DFT results

1. NpTl2I2Br4 (C2/m): HSE06 theoretical least direct gap 2.60 eV
2. Tl2CaSe2O6 (C2/m): HSE06 theoretical least direct gap 3.68 eV, theoretical band gap with spin-orbit coupling 3.19 eV, theoretical least direct gap with spin-orbit coupling 3.54 eV
3. AgLaSe2 (Cc): r2SCAN+rVV10 theoretical least direct gap 2.17 eV
4. dolomite CaMg(CO3)2 (R-3): HSE06 theoretical least direct gap 7.68 eV, theoretical band gap with spin-orbit coupling 7.21 eV
5. MnNi3Li3O8 (P-1): HSE06 theoretical least direct gap 2.15 eV
6. Fr2NaCmCl6 (Fm-3m): HSE06 theoretical least direct gap 6.20 eV, theoretical band gap with spin-orbit coupling 5.70 eV
7. SrAg2Cs2Br6 (C2/m): HSE06 theoretical least direct gap 3.97 eV, theoretical band gap with spin-orbit coupling 3.79 eV
8. IrGaYO6 (P-31c): HSE06 theoretical least direct gap 1.91 eV
9. Rb2PbSnBr6 (P21/c): HSE06 theoretical least direct gap 2.18 eV, theoretical band gap with spin-orbit coupling 1.52 eV, theoretical least direct gap with spin-orbit coupling 1.52 eV
10. DyK3Si2O7 (P63/mcm): HSE06 (remark: 4f levels left out) theoretical least direct gap 5.32 eV
11. AgPdB2F8 (C2/m): HSE06 theoretical least direct gap 3.40 eV
12. TiNb3Se6 (P6322): HSE06 theoretical least direct gap 0.54 eV
13. C5H6BrNO4S (P21/c): HSE06 theoretical least direct gap 4.32 eV, theoretical band gap with spin-orbit coupling 4.30 eV
14. In2SrBa2As4 (C2/m): GW (G0W0 from r2SCAN) theoretical least direct gap 0.93 eV, quasiparticle weight at valence top 0.75, quasiparticle weight at conduction bottom 0.77, theoretical band gap with spin-orbit coupling 0.85 eV, theoretical least direct gap with spin-orbit coupling 0.92 eV